Simulation summary

[B2GP-PLYP-D3(BJ)//ωB97X-D3(BJ)] gaseous Fe(CO)3, name: tricarbonyliron (remark: not checked against measurements; the double hybrid and the other functionals disagree; spin-contaminated): VEA = -0.25 eV
[ωB97M-V//ωB97X-D3(BJ)] gaseous SnBr2I, name: dibromoiodotin (remark: not checked against measurements; probably a little low, as the bonds to iodine come out too short): VEA = 3.24 eV, anion VDE = 4.27 eV
[ωB97M-V//ωB97X-D3(BJ)] gaseous Pd(allyl), name: (allyl)palladium (remark: not checked against measurements; lacks the spin-orbit correction): VEA = 0.23 eV
[PBE0-D3(BJ)//ωB97X-D3(BJ)] gaseous TaCl2I, name: dichloroiodotantalum (remark: not checked against measurements; a ground state's spin is unsure; probably a little low, as the bonds to iodine come out too short): VEA = 1.41 eV
[PBE0-D3(BJ)//ωB97X-D3(BJ)] gaseous SiS, name: silicon monosulfide (remark: not checked against measurements): VEA = 0.50 eV, adiabatic electron affinity (AEA) = 0.66 eV, anion VDE = 0.74 eV
[PBE0-D3(BJ)//ωB97X-D3(BJ)] gaseous SnFI, name: fluoroiodotin (remark: not checked against measurements; probably a little low, as the bonds to iodine come out too short): VEA = 1.34 eV, anion VDE = 1.63 eV
[ωB97M-V//ωB97X-D3(BJ)] gaseous CrO2(NH2)2, name: diamidodioxochromium (remark: not checked against measurements; unsure, as CCSD(T) disagrees; the double hybrid and the other functionals disagree; a structure keeps a stray imaginary mode): VEA = 1.50 eV, adiabatic electron affinity (AEA) = 2.35 eV
[ωB97M-V//ωB97X-D3(BJ)] gaseous Nb(NtBu)F, name: (tert-butylimido)fluoroniobium (remark: not checked against measurements; spin-contaminated): VEA = 0.99 eV
[ωB97M-V//ωB97X-D3(BJ)] gaseous OsS, name: osmium monosulfide (remark: not checked against measurements; includes a large, rough spin-orbit shift): VEA = 2.16 eV, adiabatic electron affinity (AEA) = 2.17 eV, anion VDE = 2.19 eV
[CCSD(T)//ωB97X-D3(BJ)] gaseous SiOClBr, name: bromochlorooxosilicon (remark: not checked against measurements): VEA = 0.46 eV, adiabatic electron affinity (AEA) = 1.87 eV, anion VDE = 3.06 eV
[PBE0-D3(BJ)//ωB97X-D3(BJ)] gaseous Mo(EtCp)(CO)2(NO), name: dicarbonyl(ethylcyclopentadienyl)(nitrosyl)molybdenum (remark: not checked against measurements): VEA = 0.28 eV, adiabatic electron affinity (AEA) = 0.89 eV, anion VDE = 1.63 eV
[PBE0-D3(BJ)//ωB97X-D3(BJ)] gaseous NbI2, name: niobium diiodide (remark: not checked against measurements; probably a little low, as the bonds to iodine come out too short): VEA = 1.81 eV, anion VDE = 2.10 eV